Calculated properties

Cu3Fe (space group P4/mmm)
functional: PBE
remark: without LO-TO splitting
maximum zone-center phonon frequency (no LO-TO splitting): 253 cm-1